Relaxed structures from a DFT study of Au on Si's site next to In on Si's site in Si (Fd-3m)

They can include metastable forms and reference structures, such as a clean host or a free molecule. Learned potentials proposed many of the starting structures, and made any amorphous part.

A periodic cell (AuInSi254, charge +1, net moment 1 μB), relaxed in DD-r2SCAN (8.5% exact exchange):
256
Lattice="-10.8755 10.8755 10.8755 10.8755 -10.8755 10.8755 10.8755 10.8755 -10.8755" pbc="T T T"
Si 9.519 9.521 -9.517
Si 10.885 8.168 -8.16
Si 8.158 10.878 -8.159
Si 9.531 6.815 -6.796
Si 6.8 14.947 -6.794
Si 8.144 8.159 -5.452
Si 5.44 5.449 -5.438
Si 5.438 10.873 -5.436
Si 5.443 16.276 -5.404
Si 4.087 4.095 -4.066
Si 9.522 4.081 -4.076
Si 6.796 6.805 -4.077
Si 12.234 6.795 -4.082
Si 9.495 9.519 -4.1
Si 6.797 12.235 -4.075
Si 4.077 14.93 -4.057
Si 10.838 8.149 -2.756
Si 5.435 2.719 -2.716
Si 16.312 2.724 -2.715
Si 2.713 5.445 -2.714
Si 8.149 5.434 -2.723
Si 13.589 5.424 -2.73
Si 5.432 8.158 -2.72
Si 2.717 10.874 -2.718
Si 8.154 10.868 -2.718
Si 5.44 13.579 -2.703
Si 2.725 16.307 -2.714
Si 4.076 1.359 -1.359
Si 9.516 1.358 -1.357
Si 14.955 1.36 -1.36
Si 6.794 4.078 -1.357
Si 12.232 4.068 -1.363
Si 4.077 6.8 -1.357
Si 9.507 6.791 -1.363
Si 14.934 6.787 -1.363
Si 1.358 9.515 -1.36
Si 6.789 9.516 -1.36
Si 12.189 9.508 -1.409
Si 4.074 12.227 -1.352
Si 1.36 14.953 -1.357
Si 13.432 8.062 -0.077
Si 10.875 -0.003 0.003
Si 16.313 0.003 0.001
Si 2.715 2.719 -0.003
Si 8.138 2.699 -0.002
Si 13.593 2.715 -0.001
Si 5.43 5.435 -0.001
Si 10.832 5.389 -0.01
Si 16.302 5.446 0.011
Si 8.142 8.147 -0.008
Si 2.715 8.156 0.001
Si 10.866 10.841 -0.003
Si 0.004 10.876 -0.001
Si 5.434 10.872 0.004
Si 2.721 13.594 0.003
Si 8.154 13.591 0.008
Si 0.019 16.332 -0.002
Si 9.513 -1.359 1.36
Si 14.954 -1.356 1.359
Si 6.785 1.347 1.361
Si 1.361 1.357 1.358
Si 12.235 1.358 1.36
Si 17.676 1.36 1.357
Si 9.488 4.047 1.361
Si -1.353 4.072 1.357
Si 4.073 4.075 1.358
Si 14.954 4.07 1.361
Si 12.177 6.729 1.354
Si 1.358 6.793 1.357
Si 6.787 6.792 1.359
Si -1.352 9.516 1.361
Si 4.075 9.515 1.359
Si 9.49 9.505 1.361
Si 1.36 12.235 1.36
Si 6.789 12.235 1.363
Si -1.329 14.982 1.361
Si 4.078 14.956 1.36
Si 1.371 17.684 1.361
Si 5.44 -2.721 2.722
Si 10.871 -2.717 2.722
Si 16.311 -2.715 2.716
Si 2.72 -0.002 2.718
Si 8.153 -0.003 2.72
Si 13.596 0 2.719
Si 0.003 2.715 2.718
Si 5.426 2.709 2.716
Si 10.871 2.711 2.719
Si 16.317 2.715 2.72
Si -2.707 5.426 2.725
Si 2.716 5.436 2.717
Si 8.127 5.409 2.712
Si 13.59 5.423 2.717
Si 10.805 8.081 2.694
Si 0.004 8.153 2.72
Si 5.433 8.158 2.716
Si -2.705 10.879 2.717
Si 2.719 10.874 2.719
Si 8.145 10.873 2.72
Si 0.007 13.599 2.719
Si 5.435 13.598 2.722
Si -2.691 16.342 2.712
Si 2.722 16.316 2.72
Si 4.08 -4.078 4.081
Si 9.513 -4.076 4.083
Si 14.954 -4.07 4.08
Si 1.364 -1.355 4.08
Si 6.796 -1.362 4.081
Si 12.236 -1.359 4.076
Si 17.667 -1.355 4.07
Si -1.358 1.359 4.077
Si 4.074 1.355 4.08
Si 9.514 1.354 4.078
Si 14.956 1.359 4.079
Si 1.359 4.076 4.077
Si 6.779 4.063 4.08
Si 12.232 4.069 4.08
Si 14.947 6.744 4.122
Si -1.353 6.794 4.082
Si 4.073 6.803 4.07
Si 9.47 6.753 4.091
Si 12.111 9.385 4.105
Si -4.026 9.522 4.122
Si 1.359 9.513 4.079
Si 6.788 9.515 4.08
Si -1.351 12.237 4.08
Si 4.077 12.234 4.076
Si 9.505 12.227 4.08
Si -4.035 15 4.091
Si 1.364 14.955 4.078
Si 5.437 -5.433 5.445
Si 10.873 -5.435 5.44
Si 2.719 -2.719 5.438
Si 8.152 -2.719 5.445
Si 13.59 -2.716 5.44
Si -0.001 0.001 5.436
Si 5.437 -0.001 5.438
Si 10.878 -0.001 5.434
Si -2.715 2.713 5.442
Si 2.717 2.719 5.436
Si 8.156 2.716 5.433
Si 13.595 2.713 5.44
Si 0.005 5.433 5.442
Si 5.434 5.45 5.424
Si 10.871 5.427 5.437
Si 13.6 8.135 5.444
Si 2.72 8.156 5.439
Si 8.145 8.154 5.438
Si -5.418 10.87 5.444
Si 0.006 10.874 5.44
Si 5.435 10.879 5.44
Si 10.859 10.865 5.441
Si -2.709 13.598 5.437
Si 2.719 13.591 5.434
Si 0.002 16.313 5.433
Si -2.682 8.151 5.472
Si 9.514 -6.796 6.798
Si 6.79 -4.071 6.811
Si 12.231 -4.076 6.8
Si 4.078 -1.36 6.797
Si 9.522 -1.36 6.791
Si 14.951 -1.358 6.797
Si 1.36 1.358 6.797
Si 6.799 1.36 6.793
Si 12.236 1.356 6.796
Si -1.359 4.077 6.801
Si 4.075 4.098 6.776
Si 9.513 4.072 6.8
Si -4.076 6.795 6.8
Si 1.359 6.797 6.801
Si 6.789 6.797 6.799
Si 12.221 6.785 6.807
Si -1.336 9.517 6.818
Si 4.077 9.518 6.797
Si 9.498 9.506 6.81
Si -4.067 12.248 6.807
Si 1.363 12.233 6.796
Si 6.794 12.238 6.8
Si 4.078 14.947 6.791
Si 8.17 0.004 8.146
Si 5.445 2.755 8.12
Si -5.439 8.158 8.15
Si 8.153 -5.435 8.161
Si 5.426 -2.708 8.175
Si 10.87 -2.718 8.161
Si 2.72 -0.002 8.154
Si 0.005 2.713 8.162
Si 10.882 2.718 8.153
Si -2.716 5.434 8.163
Si 2.726 5.44 8.158
Si 8.16 5.445 8.152
Si 0.014 8.154 8.173
Si 5.436 8.162 8.156
Si 10.874 8.158 8.16
Si -2.713 10.869 8.161
Si 2.72 10.876 8.158
Si 8.149 10.88 8.161
Si 0 13.587 8.153
Si 9.517 -9.513 9.511
Si 6.792 -6.788 9.522
Si 12.231 -6.799 9.511
Si 9.506 -4.073 9.522
Si 6.807 -1.34 9.513
Si -1.366 1.365 9.518
Si 4.086 1.405 9.466
Si 9.526 1.362 9.513
Si -4.079 4.078 9.52
Si 1.354 4.084 9.518
Si 6.803 4.086 9.512
Si -6.796 6.8 9.514
Si -1.359 6.798 9.52
Si 4.078 6.805 9.516
Si 9.516 6.8 9.519
Si -9.516 9.518 9.516
Si -4.081 9.515 9.514
Si 1.367 9.519 9.524
Si 6.794 9.517 9.518
Si 5.532 0.162 10.799
Si 10.875 -10.872 10.873
Si 8.156 -8.153 10.872
Si 10.871 -5.438 10.872
Si 8.147 -2.709 10.887
Si 2.753 2.728 10.872
Si 8.205 2.762 10.865
Si -5.438 5.439 10.876
Si 0.003 5.44 10.883
Si 5.447 5.452 10.868
Si -8.151 8.162 10.873
Si -2.721 8.156 10.876
Si 2.721 8.16 10.88
Si 8.159 8.164 10.874
Si -5.443 10.87 10.873
In 4.101 -1.382 12.2
Si 1.321 1.397 12.18
Si 6.865 1.417 12.23
Si -1.363 4.081 12.232
Si 4.089 4.104 12.236
Si -4.077 6.795 12.235
Si 1.359 6.804 12.238
Si 6.802 6.807 12.235
Si -6.795 9.513 12.235
Si 6.802 -4.084 12.251
Si 0.001 2.717 13.613
Si 5.513 2.789 13.569
Si -2.719 5.437 13.603
Si 2.72 5.449 13.596
Si 5.523 -2.805 13.757
Au 2.572 0.146 13.848
Si 4.208 1.483 14.98
Si -4.081 4.081 14.959
Si 1.367 4.089 14.956
Si -2.722 2.721 16.316
Si 2.729 2.735 16.316
Si 4.071 -1.352 17.665
Si 1.367 1.351 17.658
Si 2.717 0.001 19.031
Si 0.003 2.715 19.02

A periodic cell (AuInSi254, charge -1, net moment 1 μB), relaxed in DD-r2SCAN (8.5% exact exchange):
256
Lattice="-10.8755 10.8755 10.8755 10.8755 -10.8755 10.8755 10.8755 10.8755 -10.8755" pbc="T T T"
Si 9.517 9.514 -9.515
Si 10.875 8.155 -8.155
Si 9.519 6.795 -6.791
Si 9.514 12.233 -6.803
Si 6.8 14.945 -6.79
Si 5.443 5.435 -5.437
Si 10.885 5.447 -5.423
Si 8.153 8.158 -5.442
Si 5.436 10.872 -5.437
Si 8.158 13.588 -5.436
Si 5.443 16.255 -5.378
Si 4.08 4.078 -4.079
Si 9.518 4.08 -4.077
Si 6.805 6.795 -4.075
Si 12.25 6.81 -4.059
Si 4.078 9.512 -4.075
Si 9.511 9.517 -4.087
Si 6.794 12.23 -4.075
Si 4.077 14.914 -4.037
Si 5.443 2.72 -2.722
Si 10.885 2.735 -2.711
Si 2.719 5.438 -2.72
Si 8.176 5.449 -2.709
Si 13.626 5.441 -2.716
Si 5.441 8.154 -2.718
Si 10.885 8.19 -2.717
Si 2.717 10.861 -2.705
Si 8.155 10.877 -2.72
Si 5.437 13.57 -2.691
Si 2.718 16.308 -2.712
Si 4.08 1.364 -1.362
Si 9.519 1.366 -1.362
Si 6.805 4.082 -1.362
Si 4.078 6.797 -1.36
Si 1.351 9.511 -1.352
Si 6.8 9.514 -1.358
Si 1.358 14.953 -1.355
Si 6.783 14.965 -1.354
Si 12.25 4.098 -1.347
Si 9.545 6.812 -1.346
Si 4.075 12.218 -1.341
Si 5.436 0.001 -0.002
Si 10.875 0.002 -0.002
Si 16.311 0.001 -0.001
Si 2.718 2.722 -0.002
Si 8.153 2.715 0.001
Si 13.598 2.719 0.002
Si 5.441 5.439 -0.003
Si 10.885 5.441 0.033
Si 2.716 8.156 -0.002
Si 8.164 8.16 0.002
Si 5.441 10.868 0.008
Si 2.715 13.59 0.006
Si 0.004 16.319 0.003
Si 5.427 16.321 0.003
Si 4.08 -1.36 1.359
Si 9.517 -1.358 1.357
Si 14.956 -1.359 1.359
Si 1.367 1.354 1.358
Si 6.794 1.358 1.357
Si 12.235 1.359 1.358
Si 17.673 1.358 1.358
Si -1.347 4.063 1.36
Si 4.078 4.083 1.355
Si 9.511 4.071 1.36
Si 14.953 4.077 1.364
Si 1.351 6.805 1.354
Si 6.801 6.799 1.357
Si 4.076 9.515 1.358
Si 9.526 9.516 1.359
Si 1.35 12.234 1.363
Si 6.798 12.235 1.362
Si -1.354 14.963 1.358
Si 4.075 14.952 1.362
Si 1.362 17.676 1.361
Si 12.181 6.729 1.517
Si 5.436 -2.719 2.72
Si 16.311 -2.72 2.719
Si 2.722 -0.003 2.719
Si 8.154 -0.002 2.716
Si 13.598 0 2.716
Si 19.029 -0.002 2.716
Si 0.009 2.712 2.715
Si 5.436 2.721 2.715
Si 10.872 2.71 2.722
Si 16.314 2.717 2.721
Si -2.703 5.417 2.721
Si 8.155 5.437 2.72
Si 2.717 5.452 2.704
Si -0.011 8.161 2.717
Si 5.441 8.165 2.711
Si 2.714 10.873 2.716
Si 8.164 10.875 2.718
Si -0.013 13.591 2.724
Si 5.437 13.592 2.718
Si -2.718 16.311 2.723
Si 2.715 16.31 2.722
Si 13.587 5.378 2.785
Si 10.834 8.148 2.773
Si 14.955 -4.08 4.083
Si 1.36 -1.36 4.077
Si 6.797 -1.36 4.076
Si 12.243 -1.361 4.072
Si 17.67 -1.361 4.076
Si 4.079 1.363 4.074
Si 9.514 1.354 4.076
Si 14.955 1.356 4.081
Si 12.228 4.032 4.119
Si 1.358 4.096 4.058
Si 6.794 4.082 4.073
Si -1.361 6.795 4.08
Si 4.075 6.816 4.061
Si 9.481 6.796 4.113
Si 1.35 9.52 4.077
Si 6.798 9.519 4.077
Si 12.227 9.51 4.09
Si -1.388 12.222 4.064
Si 4.075 12.231 4.074
Si 1.352 14.952 4.083
Si 4.077 17.67 4.078
Si 14.949 6.705 4.167
Si 2.723 -2.716 5.437
Si 8.181 -2.719 5.414
Si 13.593 -2.721 5.441
Si -0.004 0.004 5.429
Si 5.438 0.002 5.436
Si 10.885 -0.003 5.43
Si 2.72 2.75 5.407
Si 8.158 2.722 5.431
Si 0.001 5.442 5.435
Si 10.871 5.433 5.445
Si 5.437 5.466 5.412
Si 13.594 8.145 5.446
Si 2.715 8.163 5.433
Si -0.013 10.881 5.434
Si 5.437 10.876 5.435
Si 10.872 10.871 5.448
Si -2.722 13.594 5.437
Si 2.718 13.589 5.432
Si 13.595 2.688 5.468
Si -2.71 8.155 5.451
Si 8.135 8.16 5.461
Si 9.52 -6.797 6.797
Si 6.829 -4.076 6.763
Si 12.231 -4.078 6.802
Si 4.077 -1.355 6.796
Si 9.529 -1.359 6.782
Si 12.234 1.34 6.814
Si 1.353 1.401 6.75
Si 6.8 1.367 6.788
Si -1.362 4.084 6.795
Si 4.077 4.12 6.756
Si 9.513 4.077 6.802
Si -4.076 6.791 6.805
Si 1.359 6.803 6.796
Si 6.783 6.803 6.808
Si 12.231 6.794 6.805
Si -1.354 9.515 6.806
Si 4.075 9.519 6.795
Si 9.51 9.516 6.806
Si -4.085 12.228 6.787
Si 1.352 12.24 6.795
Si 6.799 12.232 6.795
Si 4.08 14.945 6.788
Si 5.491 -2.713 8.112
Si 8.173 0.003 8.135
Si 2.712 0.067 8.096
Si 5.443 2.779 8.098
Si 8.158 -5.439 8.155
Si 10.865 -2.721 8.162
Si -0.004 2.727 8.151
Si 10.876 2.717 8.16
Si -2.719 5.44 8.163
Si 2.718 5.445 8.151
Si 8.156 5.445 8.158
Si -5.437 8.157 8.157
Si 0.004 8.16 8.162
Si 5.427 8.16 8.164
Si 10.875 8.156 8.161
Si -8.153 10.876 8.155
Si -2.718 10.88 8.154
Si 2.715 10.879 8.153
Si 8.154 10.874 8.162
Si 5.443 13.591 8.154
Si 4.235 -4.145 9.449
Si 1.305 -1.202 9.447
Si 4.074 1.448 9.424
Si 6.829 -6.831 9.518
Si 12.231 -6.792 9.516
Si 9.492 -4.067 9.527
Si 6.799 -1.329 9.489
Si -1.394 1.395 9.514
Si 9.514 1.362 9.513
Si 1.356 4.086 9.512
Si 6.799 4.087 9.51
Si -6.8 6.801 9.516
Si -1.359 6.801 9.519
Si 4.075 6.798 9.519
Si 9.516 6.8 9.519
Si -9.51 9.514 9.515
Si -4.078 9.52 9.514
Si 1.362 9.518 9.518
Si 6.794 9.516 9.52
Si 4.077 12.235 9.513
Si 5.418 0.107 10.729
Si 8.181 -8.18 10.875
Si 5.491 -5.482 10.881
Si 10.865 -5.432 10.873
In 2.733 -2.705 10.889
Si 8.118 -2.707 10.887
Si 10.865 -0.001 10.879
Si -0.041 0.055 10.867
Si -2.74 2.742 10.879
Si 2.718 2.727 10.863
Si 8.165 2.733 10.873
Si -0.001 5.443 10.875
Si 5.438 5.439 10.876
Si -8.155 8.158 10.877
Si -2.721 8.16 10.875
Si 2.721 8.158 10.876
Si 8.155 8.156 10.878
Si -10.866 10.866 10.877
Si 9.498 -1.36 12.234
Si 1.352 1.371 12.228
Si 6.783 1.363 12.189
Si -1.365 4.088 12.234
Si 4.077 4.077 12.231
Si -4.082 6.801 12.234
Si 1.365 6.797 12.232
Si 6.798 6.796 12.239
Si 6.799 -4.104 12.265
Au 4.402 -1.178 12.416
Si 2.672 0.001 13.595
Si 8.112 -0.015 13.579
Si -0.004 2.729 13.59
Si 5.435 2.706 13.579
Si -2.721 5.443 13.592
Si 2.723 5.437 13.594
Si 0.01 8.158 13.585
Si 5.418 -2.865 13.702
Si 4.07 1.344 14.938
Si 6.791 4.069 14.947
Si -1.344 6.796 14.939
Si 6.783 -1.405 14.957
Si -1.352 1.359 14.953
Si -4.076 4.076 14.95
Si 1.363 4.077 14.953
Si 5.435 -0.015 16.3
Si -2.715 2.717 16.311
Si 2.725 2.716 16.309
Si -5.433 5.436 16.309
Si 0.005 5.437 16.311
Si 4.077 -1.363 17.671
Si 1.363 1.359 17.671
Si 0.005 2.717 19.031
Si -1.344 1.345 20.39

A periodic cell (AuInSi254, charge +1, net moment 1 μB), relaxed in r2SCAN:
256
Lattice="-10.8885 10.8885 10.8885 10.8885 -10.8885 10.8885 10.8885 10.8885 -10.8885" pbc="T T T"
Si 9.53 9.532 -9.529
Si 10.898 8.178 -8.169
Si 8.167 10.89 -8.169
Si 9.543 6.823 -6.804
Si 6.808 14.965 -6.802
Si 8.154 8.169 -5.458
Si 5.446 5.454 -5.444
Si 5.444 10.886 -5.443
Si 5.449 16.295 -5.41
Si 4.092 4.1 -4.071
Si 9.533 4.086 -4.08
Si 6.804 6.813 -4.082
Si 12.249 6.803 -4.087
Si 9.507 9.53 -4.105
Si 6.804 12.25 -4.081
Si 4.081 14.948 -4.062
Si 10.852 8.158 -2.758
Si 5.442 2.722 -2.719
Si 16.332 2.727 -2.719
Si 8.159 5.44 -2.726
Si 13.606 5.43 -2.733
Si 2.717 5.451 -2.717
Si 5.439 8.167 -2.723
Si 2.721 10.886 -2.721
Si 8.162 10.881 -2.722
Si 5.446 13.595 -2.706
Si 2.728 16.325 -2.716
Si 4.081 1.36 -1.361
Si 9.528 1.36 -1.358
Si 14.973 1.361 -1.362
Si 6.802 4.082 -1.358
Si 12.247 4.073 -1.364
Si 4.081 6.808 -1.359
Si 9.519 6.8 -1.365
Si 14.952 6.796 -1.364
Si 1.36 9.526 -1.362
Si 6.797 9.527 -1.361
Si 12.203 9.52 -1.41
Si 4.079 12.241 -1.353
Si 9.519 12.255 -1.361
Si 1.361 14.97 -1.358
Si 13.448 8.071 -0.077
Si 10.889 -0.003 0.003
Si 16.332 0.003 0.001
Si 2.718 2.722 -0.003
Si 8.148 2.702 -0.002
Si 13.61 2.718 -0.001
Si 5.437 5.441 -0.001
Si 10.845 5.396 -0.01
Si 16.322 5.452 0.011
Si 2.719 8.166 0.001
Si 8.152 8.157 -0.007
Si 0.004 10.889 -0.001
Si 5.441 10.885 0.004
Si 10.877 10.858 -0.005
Si 2.724 13.61 0.003
Si 8.164 13.607 0.007
Si 0.019 16.351 -0.002
Si 9.525 -1.361 1.362
Si 14.972 -1.358 1.361
Si 6.793 1.349 1.363
Si 1.363 1.359 1.359
Si 12.249 1.36 1.362
Si 17.697 1.362 1.358
Si -1.355 4.076 1.358
Si 4.078 4.08 1.36
Si 9.499 4.052 1.363
Si 14.971 4.075 1.363
Si 12.191 6.738 1.357
Si 1.36 6.802 1.358
Si 6.795 6.8 1.361
Si -1.354 9.527 1.363
Si 4.08 9.526 1.361
Si 9.503 9.517 1.363
Si 1.361 12.249 1.362
Si 6.798 12.25 1.365
Si -1.331 14.999 1.363
Si 4.083 14.974 1.362
Si 1.373 17.705 1.363
Si 5.446 -2.724 2.725
Si 10.884 -2.72 2.725
Si 16.33 -2.718 2.719
Si 2.723 -0.002 2.721
Si 8.163 -0.003 2.723
Si 13.612 -0.001 2.723
Si 0.003 2.718 2.721
Si 5.432 2.712 2.719
Si 10.884 2.715 2.722
Si 16.336 2.718 2.723
Si -2.71 5.432 2.728
Si 2.72 5.443 2.72
Si 8.137 5.416 2.715
Si 13.606 5.43 2.72
Si 10.82 8.093 2.7
Si 0.004 8.162 2.723
Si 5.44 8.168 2.719
Si -2.708 10.892 2.72
Si 2.722 10.887 2.723
Si 8.156 10.887 2.723
Si 0.007 13.615 2.722
Si 5.442 13.614 2.725
Si 2.725 16.336 2.723
Si -2.694 16.362 2.715
Si 4.085 -4.083 4.085
Si 9.525 -4.081 4.088
Si 14.972 -4.075 4.085
Si 1.365 -1.357 4.085
Si 6.805 -1.363 4.085
Si 12.25 -1.361 4.081
Si 17.688 -1.356 4.075
Si -1.359 1.36 4.081
Si 4.079 1.356 4.085
Si 9.526 1.356 4.083
Si 14.974 1.36 4.084
Si 1.361 4.081 4.081
Si 6.787 4.067 4.085
Si 12.247 4.074 4.085
Si -1.355 6.802 4.086
Si 4.078 6.811 4.075
Si 9.481 6.762 4.095
Si 14.964 6.753 4.128
Si 12.132 9.4 4.107
Si -4.032 9.534 4.128
Si 1.361 9.525 4.084
Si 6.797 9.527 4.085
Si 4.083 12.248 4.081
Si 9.518 12.242 4.085
Si -1.353 12.252 4.085
Si -4.04 15.017 4.095
Si 1.366 14.973 4.083
Si 10.887 -5.443 5.446
Si 2.722 -2.722 5.444
Si 13.607 -2.72 5.446
Si -0.001 0.001 5.442
Si 5.444 -0.001 5.444
Si 10.891 -0.001 5.441
Si -2.718 2.716 5.448
Si 2.721 2.722 5.442
Si 8.166 2.719 5.44
Si 13.611 2.716 5.446
Si 0.005 5.439 5.448
Si 10.884 5.434 5.444
Si 5.441 5.456 5.43
Si 2.724 8.166 5.445
Si 8.156 8.164 5.444
Si 0.006 10.887 5.446
Si 5.442 10.892 5.446
Si 10.874 10.876 5.446
Si -2.713 13.614 5.444
Si 2.722 13.607 5.441
Si 0.002 16.333 5.44
Si 5.444 -5.44 5.451
Si 8.161 -2.722 5.451
Si 13.614 8.145 5.452
Si -2.685 8.161 5.478
Si -5.423 10.884 5.452
Si 9.526 -6.804 6.806
Si 6.798 -4.076 6.819
Si 12.246 -4.081 6.808
Si 4.083 -1.361 6.805
Si 9.534 -1.362 6.799
Si 14.969 -1.36 6.805
Si 1.362 1.36 6.805
Si 6.807 1.361 6.801
Si 12.251 1.357 6.804
Si -1.36 4.082 6.808
Si 4.08 4.103 6.784
Si 9.524 4.077 6.808
Si -4.082 6.803 6.808
Si 1.36 6.806 6.808
Si 6.797 6.806 6.807
Si 12.236 6.792 6.817
Si -1.338 9.529 6.827
Si 4.082 9.53 6.805
Si 9.51 9.518 6.817
Si 1.364 12.248 6.804
Si -4.07 12.262 6.817
Si 6.803 12.253 6.808
Si 4.084 14.965 6.799
Si 5.452 2.758 8.13
Si 8.163 -5.441 8.17
Si 5.433 -2.711 8.184
Si 10.883 -2.722 8.17
Si 2.723 -0.002 8.164
Si 8.18 0.004 8.156
Si 0.005 2.717 8.172
Si 10.895 2.721 8.163
Si -2.719 5.441 8.173
Si 2.729 5.448 8.166
Si 8.17 5.451 8.162
Si -5.446 8.167 8.16
Si 0.015 8.164 8.182
Si 5.443 8.171 8.166
Si 10.887 8.168 8.169
Si -2.716 10.882 8.172
Si 2.724 10.889 8.167
Si 8.159 10.893 8.171
Si 0 13.603 8.163
Si 9.529 -9.524 9.522
Si 6.8 -6.796 9.533
Si 12.246 -6.807 9.522
Si 9.518 -4.078 9.533
Si 6.814 -1.342 9.524
Si 4.09 1.407 9.479
Si 9.537 1.363 9.524
Si -4.085 4.083 9.531
Si 1.355 4.091 9.527
Si 6.81 4.091 9.524
Si -6.805 6.808 9.525
Si -1.361 6.806 9.531
Si 4.083 6.813 9.527
Si 9.528 6.808 9.53
Si -9.527 9.529 9.527
Si -4.086 9.526 9.525
Si 1.369 9.531 9.535
Si 6.802 9.529 9.53
Si 5.539 0.162 10.811
Si 10.888 -10.885 10.886
Si 8.166 -8.163 10.885
Si 10.885 -5.444 10.885
Si 8.158 -2.712 10.9
Si 2.753 2.733 10.883
Si 8.214 2.765 10.879
Si -5.444 5.445 10.89
Si 0.003 5.446 10.895
Si 5.453 5.458 10.881
Si -8.161 8.171 10.886
Si -2.724 8.166 10.89
Si 2.725 8.169 10.893
Si 8.169 8.173 10.887
Si -5.45 10.883 10.886
In 4.099 -1.377 12.222
Si 1.324 1.398 12.193
Si 6.871 1.419 12.246
Si -1.365 4.087 12.247
Si -4.082 6.804 12.249
Si 6.81 6.815 12.25
Si -6.803 9.525 12.25
Si 6.81 -4.089 12.265
Si 4.094 4.107 12.251
Si 1.36 6.812 12.253
Si 0.001 2.72 13.626
Si 5.517 2.79 13.589
Si -2.723 5.444 13.619
Si 2.724 5.454 13.612
Si 5.53 -2.809 13.773
Au 2.57 0.151 13.86
Si 4.21 1.478 14.996
Si -4.086 4.085 14.977
Si 1.368 4.092 14.973
Si -2.724 2.723 16.335
Si 2.734 2.736 16.335
Si 4.076 -1.354 17.686
Si 1.369 1.352 17.679
Si 0.004 2.718 19.042
Si 2.72 0.001 19.053
